With TM, we obtain for Ca2Ir3As4 [P4mm] (uniaxial strain ε = +1.5% along [001]) (remark: doubtful) a density of electronic states g(E) within roughly 0.2 eV on either side of the Fermi level of 0.410 states/eV per atom.